Relaxed structures from a DFT study of Si on C's site near the interface of SiO2 on 4H-SiC(1-100)

They can include metastable forms and reference structures, such as a clean host or a free molecule. Learned potentials proposed many of the starting structures, and made any amorphous part.

A periodic cell (C79H4O69Si113, charge +4), relaxed in r2SCAN:
265
Lattice="12.3112 0 0 0 10.0772 0 -0.1149 0.7693 25.09" pbc="T T T"
Si 7.636 5.112 0.125
Si 4.543 5.28 0.144
C 7.884 7.023 0.077
C 4.652 7.199 0.13
C 1.49 7.194 0.215
H 3.053 10.05 0.151
Si 10.749 5.089 0.297
Si 1.497 5.301 0.284
C 10.719 6.992 0.273
C 6.095 4.592 1.035
Si -0.003 2.664 1.136
Si 6.109 2.7 1.12
Si 3.041 2.8 1.097
C 9.164 4.54 1.114
Si 3.065 7.787 1.121
Si 6.136 7.82 1.102
C 6.194 9.674 1.142
Si 9.193 2.692 1.215
C 0.001 4.557 1.153
C 3.052 4.696 1.17
Si -0.004 7.808 1.183
Si 9.215 7.845 1.236
C 3.06 9.65 1.175
C 9.21 9.686 1.158
C 12.241 9.663 1.169
Si 1.513 0.22 2.025
Si 4.599 0.229 2.011
C 1.542 2.11 2.016
C 4.567 2.12 1.992
Si 7.673 0.22 2.091
Si 10.744 0.22 2.089
C 7.645 2.102 2.063
C 10.758 2.103 2.061
C 6.169 7.133 2.847
Si 6.125 5.229 2.859
Si 9.189 5.221 2.896
Si 12.288 5.218 2.928
Si 3.057 5.268 2.929
C 9.211 7.126 2.916
C 12.28 7.121 2.915
C 3.066 7.159 2.901
Si 1.523 2.729 3.801
Si 4.585 2.729 3.786
Si 7.663 2.726 3.826
Si 10.75 2.726 3.826
C 1.519 4.62 3.824
C 4.599 4.621 3.789
C 7.657 4.616 3.79
C 10.736 4.614 3.803
Si 1.522 7.773 3.804
Si 4.607 7.779 3.775
Si 7.668 7.766 3.823
Si 10.756 7.764 3.828
C 7.682 9.645 3.84
C 10.743 9.645 3.84
C 1.509 9.658 3.804
C 4.61 9.662 3.79
Si 3.057 0.211 4.684
Si 6.133 0.212 4.707
Si 9.214 0.21 4.736
Si 12.288 0.213 4.71
C -0.02 2.107 4.702
C 3.055 2.103 4.687
C 6.123 2.102 4.688
C 9.211 2.103 4.715
C 4.616 7.143 5.547
Si 1.513 5.246 5.6
Si 4.604 5.245 5.567
Si 7.669 5.245 5.58
Si 10.74 5.246 5.587
C 1.514 7.143 5.584
C 7.678 7.138 5.584
C 10.739 7.136 5.583
Si 3.077 7.763 6.436
Si 3.059 2.728 6.458
Si 6.134 2.724 6.459
Si 9.214 2.729 6.494
Si 12.278 2.734 6.476
C 3.063 4.615 6.479
C 6.129 4.612 6.459
C 9.213 4.618 6.48
C 12.277 4.62 6.492
Si 6.141 7.767 6.467
Si 9.213 7.769 6.487
Si 12.269 7.767 6.459
C -0.03 9.655 6.486
C 3.054 9.652 6.467
C 6.139 9.652 6.478
C 9.22 9.656 6.504
Si 1.508 0.224 7.343
C 1.506 2.109 7.344
C 4.594 2.096 7.331
C 7.67 2.102 7.359
C 10.759 2.115 7.403
Si 4.596 10.278 7.351
Si 7.678 10.288 7.376
Si 10.754 10.294 7.399
Si 6.136 5.242 8.229
C 3.089 7.13 8.219
C 6.15 7.134 8.238
C 12.249 7.14 8.24
Si 3.081 5.233 8.262
Si 12.262 5.243 8.276
Si 9.212 5.253 8.261
C 9.218 7.146 8.262
Si 1.512 7.818 8.946
Si 1.501 2.668 9.125
Si 4.607 2.713 9.086
Si 7.668 2.729 9.129
C 1.511 4.587 9.142
C 7.664 4.616 9.102
Si 4.633 7.748 9.137
Si 7.683 7.772 9.141
C 4.603 9.624 9.126
C 1.495 9.69 9.143
Si 10.751 2.742 9.193
C 4.618 4.608 9.17
C 10.737 4.64 9.22
Si 10.724 7.782 9.188
C 7.686 9.656 9.152
C 10.755 9.665 9.188
C 3.066 2.043 9.937
C 6.114 2.084 9.977
C 9.201 2.112 10.035
Si 3.075 10.217 10.006
Si 6.137 10.28 10.003
C -0.011 2.123 10.126
Si -0.046 10.291 10.113
Si 9.213 10.306 10.067
Si 1.56 4.955 10.946
Si 7.654 5.25 10.851
C 4.747 7.1 10.927
C 7.697 7.149 10.917
Si 4.698 5.2 10.991
Si 10.712 5.295 11.024
C 10.643 7.187 11.007
Si 1.52 7.273 11.103
Si 3.078 2.643 11.654
Si 6.083 2.679 11.739
Si 9.199 2.725 11.806
C 3.11 4.543 11.806
C 9.123 4.596 11.799
Si 6.249 7.812 11.834
C 3.052 9.546 11.82
C 6.146 9.681 11.771
Si -0.011 2.746 11.95
C 6.225 4.55 11.874
C -0.03 4.71 11.945
Si 9.129 7.859 11.892
C 9.213 9.741 11.866
C 12.219 9.732 11.961
Si 3.478 7.706 12.061
Si 11.978 7.896 12.069
C 4.531 2.061 12.649
C 1.618 2.056 12.682
C 7.612 2.133 12.661
Si 4.643 10.268 12.71
Si 7.646 10.349 12.714
C 10.715 2.191 12.759
Si 1.543 10.219 12.761
Si 10.709 10.399 12.874
O 8.703 4.968 13.161
O 3.667 6.845 13.422
O 6.406 7.492 13.448
Si 3.07 5.319 13.535
O 11.909 7.112 13.498
O 8.964 7.589 13.513
Si 7.157 4.474 13.56
Si 0.047 5.545 13.68
H 10.639 2.622 13.768
O 7.313 2.856 13.899
O 2.096 2.549 13.971
O 1.59 5.462 14.133
H 4.629 9.744 14.088
Si 3.749 2.719 14.207
O 7.587 9.724 14.216
O 1.755 9.68 14.256
O 3.993 4.332 14.416
Si 7.649 8.091 14.372
O 10.806 9.915 14.424
O 11.423 4.908 14.801
O 6.62 5.141 14.882
O 4.165 1.985 15.545
Si 1.748 8.977 15.732
O 2.768 7.711 15.786
O 7.611 7.772 15.943
Si 11.161 9.399 15.945
O 0.212 8.512 15.951
Si 11.321 4.588 16.394
Si 6.09 5.131 16.42
O 10.994 3.007 16.487
O 5.042 6.366 16.497
O 9.919 8.609 16.558
O 2.266 10.079 16.8
O 11.478 0.536 16.935
O 5.487 3.726 16.942
Si 3.964 7.488 16.886
Si 4.195 2.784 16.974
O 2.953 3.809 17.121
O 0.442 4.865 17.128
O 10.105 5.401 17.051
O 4.601 8.987 17.143
Si 8.489 8.301 17.248
O 7.408 5.229 17.296
Si 11.687 1.985 17.533
O 0.933 2.365 17.733
Si 3.575 10.116 17.782
Si 1.521 3.872 17.853
O 7.763 9.597 17.945
O 4.177 1.531 17.998
Si 8.803 5.489 18.015
O 3.223 7.064 18.268
O 8.685 7.1 18.35
O 11.033 2.174 18.988
O 8.924 4.334 19.165
O 3.155 9.558 19.244
O 1.762 4.306 19.386
Si 8.029 10.182 19.464
Si 3.321 7.981 19.602
O 9.612 9.778 19.569
O 7.899 1.753 19.748
O 4.813 7.756 20.18
Si 8.566 3.197 20.297
O 11.72 8.138 20.311
O 7.047 9.291 20.463
Si 11.275 2.156 20.585
O 2.106 7.565 20.56
Si 10.708 9.367 20.67
Si 1.185 4.321 20.888
Si 6.13 8.058 21.043
O 0.184 3.071 21.103
O 0.368 5.719 21.101
Si 0.605 7.319 21.078
O 11.549 10.698 21.053
O 9.876 2.745 21.15
O 6.958 6.665 21.225
O 7.743 4.119 21.404
O 2.451 4.14 21.926
O 9.706 8.943 21.884
Si 7.779 5.577 22.099
O 9.246 6.345 22.318
O 5.57 8.347 22.543
O 0.551 7.914 22.59
Si 9.387 7.824 22.928
O 2.956 8.928 23.096
Si 2.761 4.509 23.456
Si 1.417 8.803 23.602
Si 4.502 8.936 23.57
O 4.111 5.426 23.736
O 7.311 5.43 23.668
O 0.802 10.322 23.678
O 4.961 10.507 23.728
O 7.657 0.885 23.84
O 10.51 0.869 23.868
O 1.479 5.433 23.885
O 8.07 8.241 23.9
H 10.701 5.448 23.976
O 10.559 8.148 24.056
Si 6.179 1.133 24.517
Si 12.003 1.063 24.525
Si 9.083 1.227 24.554
O 2.875 3.273 24.553
O -0.088 2.678 24.748
O 5.982 2.738 24.734
O 9.085 2.84 24.797

A periodic cell (C79H4O69Si113, charge +4), relaxed in r2SCAN:
265
Lattice="12.3112 0 0 0 10.0772 0 -0.1149 0.7693 25.09" pbc="T T T"
Si 7.636 5.106 0.126
Si 4.545 5.274 0.145
C 7.885 7.016 0.08
C 4.653 7.193 0.132
H 3.054 10.043 0.15
C 1.493 7.187 0.216
Si 10.75 5.082 0.297
Si 1.499 5.294 0.283
C 10.722 6.984 0.275
C 6.096 4.585 1.036
Si -0.001 2.657 1.135
Si 6.11 2.694 1.12
Si 3.043 2.794 1.098
C 9.164 4.533 1.113
Si 3.067 7.78 1.122
Si 6.139 7.813 1.101
C 6.197 9.667 1.141
Si 9.194 2.685 1.213
C 0.002 4.55 1.152
C 3.054 4.689 1.17
Si -0.001 7.801 1.183
Si 9.217 7.837 1.236
C 3.062 9.643 1.174
C 9.212 9.679 1.158
C 12.243 9.656 1.169
Si 1.516 0.213 2.024
Si 4.601 0.223 2.01
C 1.543 2.103 2.015
C 4.568 2.114 1.991
Si 7.675 0.213 2.09
Si 10.746 0.212 2.089
C 7.646 2.095 2.062
C 10.759 2.095 2.059
C 6.172 7.127 2.846
Si 6.125 5.222 2.859
Si 9.189 5.215 2.894
Si 12.289 5.211 2.926
Si 3.058 5.262 2.929
C 9.213 7.119 2.916
C 12.283 7.114 2.915
C 3.068 7.153 2.9
Si 1.524 2.723 3.8
Si 4.585 2.724 3.785
Si 7.663 2.72 3.825
Si 10.751 2.718 3.823
C 1.52 4.613 3.823
C 4.599 4.615 3.791
C 7.657 4.61 3.789
C 10.735 4.607 3.799
Si 1.526 7.767 3.804
Si 4.61 7.774 3.773
Si 7.67 7.76 3.821
Si 10.758 7.757 3.828
C 7.684 9.639 3.839
C 10.746 9.637 3.839
C 1.512 9.651 3.802
C 4.613 9.657 3.787
Si -0.019 0.204 4.71
Si 3.061 0.206 4.682
Si 6.135 0.208 4.705
Si 9.216 0.202 4.734
C -0.02 2.098 4.698
C 3.056 2.098 4.687
C 6.123 2.098 4.687
C 9.212 2.096 4.713
C 4.621 7.138 5.544
Si 1.511 5.239 5.599
Si 4.601 5.241 5.57
Si 7.667 5.239 5.579
Si 10.738 5.237 5.582
C 1.519 7.136 5.583
C 7.68 7.132 5.583
C 10.742 7.128 5.582
Si 3.085 7.76 6.433
Si 3.056 2.725 6.458
Si 6.133 2.722 6.458
Si 9.215 2.72 6.49
Si 12.277 2.723 6.471
C 3.058 4.612 6.484
C 6.128 4.61 6.46
C 9.211 4.609 6.476
C 12.272 4.61 6.484
Si 6.143 7.765 6.465
Si 9.216 7.761 6.484
Si 12.275 7.757 6.459
C -0.022 9.645 6.486
C 3.062 9.648 6.462
C 9.223 9.647 6.502
C 6.141 9.65 6.476
C 1.504 2.098 7.338
C 4.594 2.1 7.332
Si 1.52 10.294 7.342
C 7.67 2.097 7.357
C 10.758 2.101 7.399
Si 4.6 10.282 7.351
Si 7.681 10.283 7.372
Si 10.759 10.28 7.394
Si 6.129 5.245 8.229
C 3.1 7.132 8.212
C 6.153 7.136 8.236
C 12.26 7.127 8.241
Si 3.063 5.232 8.272
Si 9.208 5.241 8.256
Si 12.254 5.229 8.266
C 9.22 7.134 8.261
Si 1.534 7.818 8.949
Si 1.487 2.662 9.115
Si 4.602 2.729 9.087
Si 7.665 2.725 9.126
C 1.485 4.564 9.135
C 7.659 4.612 9.1
Si 4.637 7.763 9.139
Si 7.684 7.77 9.139
C 4.61 9.641 9.126
C 1.52 9.687 9.141
C 7.689 9.652 9.148
Si 10.749 2.718 9.19
C 4.61 4.624 9.174
C 10.729 4.617 9.215
Si 10.732 7.762 9.179
C 10.762 9.643 9.184
C 3.059 2.073 9.931
C 6.113 2.098 9.976
C 9.198 2.093 10.034
Si 3.092 10.248 10.029
Si 6.144 10.293 10.004
C -0.017 2.086 10.124
Si -0.025 10.257 10.089
Si 9.219 10.288 10.057
Si 7.64 5.248 10.847
Si 1.409 4.954 10.944
C 4.742 7.15 10.935
C 7.688 7.144 10.918
Si 10.684 5.24 11.025
Si 4.663 5.253 10.987
C 10.643 7.145 10.997
Si 1.548 7.2 11.075
Si 3.041 2.695 11.64
Si 6.071 2.72 11.729
Si 9.186 2.692 11.806
C 3.048 4.647 11.791
C 9.104 4.566 11.801
Si 6.228 7.841 11.843
C 6.161 9.715 11.775
C 6.211 4.58 11.87
Si 9.114 7.831 11.901
C -0.009 9.63 11.929
C 3.152 9.666 11.855
C 9.222 9.704 11.855
Si -0.052 2.699 11.952
C 12.212 4.588 11.97
Si 3.408 7.824 12.022
Si 11.949 7.806 12.08
C 4.529 2.173 12.636
C 1.607 2.066 12.685
C 7.597 2.137 12.665
Si 4.651 10.374 12.708
Si 7.648 10.352 12.717
C 10.705 2.083 12.755
Si 1.596 10.22 12.763
Si 10.704 10.309 12.873
O 8.696 4.978 13.153
O 3.615 6.944 13.396
Si 3.039 5.42 13.523
O 11.866 7.037 13.495
O 6.401 7.518 13.455
O 8.959 7.576 13.521
Si 7.155 4.481 13.56
Si 0.014 5.464 13.673
H 10.674 2.493 13.777
O 7.321 2.863 13.901
O 2.087 2.574 13.966
O 1.555 5.481 14.127
H 4.689 9.902 14.106
Si 3.74 2.808 14.191
O 7.619 9.73 14.22
O 1.754 9.659 14.256
O 3.958 4.422 14.403
Si 7.648 8.097 14.379
O 10.829 9.823 14.412
O 11.403 4.844 14.811
O 6.617 5.144 14.882
O 4.166 2.051 15.514
Si 1.764 8.956 15.731
O 2.785 7.696 15.796
O 7.621 7.778 15.949
O 0.233 8.472 15.961
Si 11.183 9.357 15.954
Si 11.314 4.566 16.411
Si 6.102 5.135 16.426
O 10.976 2.991 16.525
O 5.069 6.377 16.514
O 9.935 8.594 16.584
O 2.273 10.071 16.791
O 11.509 0.523 16.902
Si 3.98 7.489 16.896
Si 4.195 2.801 16.965
O 5.489 3.739 16.957
O 2.951 3.821 17.123
O 0.437 4.853 17.134
O 10.114 5.405 17.061
O 4.612 8.991 17.147
O 7.429 5.216 17.288
Si 8.496 8.296 17.261
Si 11.698 1.96 17.54
O 0.941 2.357 17.734
Si 3.579 10.118 17.775
Si 1.522 3.868 17.857
O 4.178 1.535 17.971
Si 8.811 5.484 18.024
O 7.772 9.593 17.953
O 3.235 7.067 18.276
O 8.682 7.093 18.362
O 11.047 2.122 18.998
O 8.935 4.326 19.17
O 3.158 9.565 19.24
O 1.766 4.299 19.389
Si 8.038 10.177 19.473
Si 3.326 7.989 19.606
O 9.62 9.771 19.576
O 7.907 1.747 19.754
O 4.816 7.768 20.187
Si 8.574 3.19 20.303
O 11.722 8.129 20.314
O 7.056 9.287 20.471
Si 11.284 2.137 20.595
O 2.109 7.569 20.56
Si 10.712 9.357 20.68
Si 1.19 4.313 20.89
Si 6.136 8.055 21.049
O 0.191 3.06 21.102
O 0.376 5.712 21.104
Si 0.61 7.313 21.08
O 11.553 10.683 21.078
O 9.887 2.738 21.152
O 6.958 6.657 21.226
O 7.749 4.111 21.406
O 2.456 4.131 21.928
O 9.704 8.931 21.887
Si 7.78 5.57 22.101
O 9.247 6.336 22.32
O 0.554 7.907 22.593
O 5.577 8.339 22.551
Si 9.388 7.814 22.933
O 2.96 8.921 23.095
Si 2.764 4.502 23.457
Si 1.421 8.796 23.603
Si 4.505 8.93 23.572
O 4.114 5.42 23.736
O 7.309 5.423 23.669
O 0.806 10.316 23.679
O 4.962 10.501 23.728
O 7.659 0.878 23.839
O 10.512 0.861 23.869
O 1.482 5.425 23.885
O 8.071 8.232 23.902
H 10.702 5.443 23.976
O 10.561 8.139 24.058
Si 6.181 1.126 24.516
Si 12.006 1.056 24.525
Si 9.085 1.219 24.553
O 2.878 3.266 24.554
O -0.086 2.671 24.747
O 5.984 2.732 24.733
O 9.087 2.833 24.796

A periodic cell (C79H4O69Si113), relaxed in r2SCAN:
265
Lattice="12.3112 0 0 0 10.0772 0 -0.1149 0.7693 25.09" pbc="T T T"
C 4.613 7.202 0.147
Si 7.631 5.173 0.182
Si 4.54 5.288 0.17
C 7.767 7.078 0.194
C 1.5 7.193 0.232
H 3.044 10.042 0.166
Si 10.759 5.153 0.343
Si 1.489 5.303 0.308
C 10.749 7.045 0.362
C 6.084 4.586 1.049
Si 6.172 7.782 1.043
Si 6.105 2.702 1.131
Si 3.037 2.793 1.121
C 9.162 4.551 1.121
Si 3.065 7.774 1.121
Si 9.193 2.707 1.219
Si 12.304 2.662 1.152
C -0.001 4.547 1.169
C 3.045 4.687 1.179
Si 9.219 7.769 1.186
Si 12.289 7.771 1.172
C 3.052 9.643 1.19
C 12.242 9.65 1.185
C 6.176 9.666 1.151
C 9.2 9.664 1.17
Si 1.507 0.206 2.033
Si 4.602 0.215 2.014
C 1.536 2.099 2.025
C 4.562 2.113 2
Si 7.673 0.201 2.083
Si 10.73 0.198 2.087
C 7.642 2.097 2.063
C 10.751 2.092 2.065
C 6.159 7.128 2.84
Si 6.119 5.229 2.869
Si 9.188 5.223 2.908
Si 12.29 5.213 2.941
Si 3.054 5.263 2.941
C 9.211 7.12 2.934
C 12.292 7.114 2.931
C 3.063 7.151 2.908
Si 1.52 2.719 3.81
Si 4.58 2.722 3.792
Si 7.659 2.718 3.825
Si 10.747 2.715 3.827
C 1.519 4.608 3.834
C 4.594 4.612 3.799
C 7.652 4.606 3.797
C 10.734 4.602 3.809
Si 7.671 7.747 3.802
Si 10.749 7.744 3.818
Si 1.52 7.76 3.81
Si 4.616 7.765 3.765
C 1.507 9.648 3.813
C 7.676 9.636 3.841
C 10.741 9.633 3.844
C 4.605 9.653 3.795
Si 3.057 0.198 4.688
Si 6.131 0.199 4.704
Si 9.21 0.194 4.73
Si 12.284 0.198 4.712
C 3.053 2.093 4.691
C 6.119 2.093 4.69
C 9.207 2.092 4.715
C 12.287 2.095 4.703
C 4.615 7.136 5.546
Si 1.511 5.238 5.608
Si 4.596 5.24 5.575
Si 7.664 5.238 5.581
Si 10.74 5.237 5.588
C 1.516 7.134 5.592
C 7.673 7.131 5.581
C 10.741 7.127 5.585
Si 3.079 7.753 6.446
Si 3.05 2.721 6.463
Si 6.128 2.717 6.46
Si 9.213 2.718 6.492
Si 12.279 2.723 6.476
C 3.059 4.609 6.487
C 6.125 4.605 6.462
C 9.209 4.608 6.48
C 12.272 4.61 6.491
Si 6.139 7.758 6.465
Si 9.211 7.756 6.482
Si 12.27 7.753 6.469
C -0.029 9.642 6.488
C 3.055 9.643 6.468
C 6.136 9.646 6.479
C 9.218 9.645 6.502
C 1.502 2.092 7.334
C 4.59 2.092 7.332
Si 1.511 10.296 7.35
C 7.667 2.094 7.357
C 10.756 2.102 7.399
Si 4.592 10.272 7.355
Si 7.676 10.277 7.372
Si 10.756 10.278 7.398
Si 6.124 5.239 8.232
C 3.089 7.128 8.218
C 6.148 7.131 8.236
C 12.255 7.13 8.242
Si 3.053 5.228 8.279
Si 9.212 5.243 8.262
Si 12.272 5.231 8.281
C 9.215 7.135 8.26
Si 1.52 7.834 8.976
Si 1.491 2.666 9.117
Si 4.594 2.718 9.089
Si 7.664 2.723 9.127
C 1.494 4.534 9.125
C 7.658 4.61 9.098
Si 4.628 7.744 9.143
Si 7.68 7.763 9.142
C 4.602 9.626 9.127
C 7.684 9.649 9.148
C 1.505 9.699 9.133
Si 10.755 2.726 9.193
C 4.609 4.612 9.171
C 10.733 4.622 9.215
Si 10.731 7.76 9.188
C 10.756 9.646 9.184
C 3.061 2.05 9.933
C 6.11 2.087 9.972
C 9.197 2.096 10.029
Si 3.077 10.232 10.028
Si 6.134 10.28 10.003
C -0.021 2.097 10.123
Si -0.035 10.275 10.107
Si 9.217 10.289 10.059
Si 7.647 5.25 10.846
Si 1.477 5.001 10.943
C 4.743 7.124 10.931
C 7.686 7.147 10.923
Si 4.658 5.227 10.992
Si 10.713 5.263 11.03
C 10.636 7.162 11
Si 1.519 7.162 11.052
Si 3.063 2.674 11.646
Si 6.071 2.697 11.729
Si 9.195 2.706 11.801
C 3.08 4.541 11.79
C 9.113 4.577 11.779
Si 6.222 7.819 11.824
C 6.152 9.695 11.772
C 6.215 4.565 11.865
Si 9.134 7.834 11.876
C 3.131 9.629 11.852
C 9.213 9.714 11.855
Si -0.047 2.725 11.96
C 12.226 4.592 11.964
Si 3.377 7.771 11.977
Si 12.018 7.852 12.014
C 12.233 9.698 11.954
C 4.541 2.112 12.641
C 7.601 2.132 12.644
C 1.606 2.049 12.669
Si 1.57 10.221 12.726
Si 4.638 10.327 12.697
Si 7.649 10.348 12.69
C 10.689 2.12 12.761
Si 10.716 10.353 12.851
O 8.698 4.97 13.153
O 3.614 6.896 13.368
Si 7.157 4.468 13.531
Si 3.047 5.365 13.477
O 11.9 7.074 13.46
O 6.402 7.511 13.453
O 8.966 7.585 13.513
Si 0.032 5.503 13.628
H 10.621 2.565 13.763
O 7.321 2.857 13.897
O 2.1 2.55 13.968
O 1.569 5.449 14.115
H 4.679 9.83 14.089
Si 3.747 2.78 14.163
O 1.729 9.687 14.246
O 7.608 9.739 14.208
Si 7.653 8.107 14.35
O 3.967 4.394 14.408
O 10.803 9.862 14.418
O 11.429 4.923 14.822
O 6.634 5.135 14.871
O 4.166 2.046 15.516
Si 1.753 8.982 15.699
O 2.779 7.722 15.774
O 7.631 7.807 15.939
Si 11.175 9.392 15.931
O 0.227 8.506 15.977
Si 11.328 4.612 16.399
Si 6.104 5.143 16.395
O 10.99 3.034 16.523
O 5.073 6.392 16.489
O 9.944 8.627 16.608
O 2.274 10.085 16.779
O 11.499 0.557 16.896
Si 4.193 2.814 16.943
Si 3.981 7.506 16.856
O 5.484 3.758 16.957
O 2.953 3.835 17.133
O 10.118 5.424 17.079
O 4.617 9.007 17.119
O 0.439 4.881 17.166
O 7.42 5.234 17.281
Si 8.494 8.326 17.251
Si 11.694 1.989 17.533
O 0.94 2.378 17.742
Si 3.584 10.132 17.748
Si 1.526 3.886 17.868
O 4.179 1.55 17.964
Si 8.8 5.506 18.021
O 7.775 9.62 17.968
O 3.243 7.082 18.241
O 8.667 7.115 18.352
O 11.046 2.142 18.994
O 8.912 4.346 19.168
O 3.175 9.575 19.217
O 1.788 4.301 19.403
Si 8.028 10.194 19.501
Si 3.333 7.995 19.579
O 9.607 9.789 19.611
O 7.9 1.775 19.786
O 4.823 7.763 20.15
Si 8.566 3.233 20.334
O 11.699 8.147 20.347
O 2.092 7.578 20.499
O 7.023 9.308 20.474
Si 11.281 2.149 20.594
Si 10.677 9.363 20.743
Si 1.198 4.327 20.904
O 9.895 2.772 21.148
O 0.196 3.07 21.088
O 0.38 5.725 21.083
Si 0.609 7.332 21.084
Si 6.117 8.061 21.067
O 11.54 10.7 21.081
O 6.94 6.669 21.237
O 7.777 4.17 21.439
O 2.451 4.144 21.948
O 9.663 8.966 21.928
Si 7.802 5.639 22.16
O 9.245 6.415 22.35
O 5.497 8.341 22.528
O 0.611 7.905 22.582
Si 9.372 7.887 23.06
O 2.94 8.969 23.104
Si 2.756 4.513 23.492
Si 1.411 8.801 23.641
Si 4.478 8.935 23.607
O 7.311 5.468 23.711
O 0.779 10.317 23.681
O 4.97 10.501 23.73
O 7.651 0.907 23.849
O 4.106 5.425 23.75
O 10.501 0.88 23.881
O 1.469 5.429 23.9
O 7.995 8.243 23.89
H 10.704 5.5 24.025
O 10.649 8.135 24.035
Si 6.176 1.126 24.546
Si 11.99 1.049 24.557
Si 9.075 1.216 24.591
O 2.869 3.266 24.566
O 5.966 2.736 24.741
O -0.087 2.668 24.76
O 9.084 2.838 24.806
